Calculated properties

| formula | space group | case | theory | remark | result |
|---|---|---|---|---|---|
| Sc₆CN₂ | C2/m, No. 12 | - | LDA | - | density of states within about 0.2 eV of the Fermi level 0.686 states/eV per atom |
| InSn₅Ge₆Si₄ | P1, No. 1 | intermediate pair | r2SCAN | - | shortest distance between the two In atoms 3.945 Å |
| W₃MoSi₈ | P4/mmm, No. 123 | neutral antisite Mo on the W sublattice (MoW) (site 2 of 2), vs. pure elements, 48 atoms/cell | rev-vdW-DF2 | doubtful: it includes the strain energy of another functional's geometry | formation energy -0.57 eV |
| V₃Ga₂C | P4₁32, No. 213 | Si dopant on a Ga site (Si_Ga), 1 of 8 replaced | HSE06 | - | theoretical gap between filled and empty levels 0.000 eV |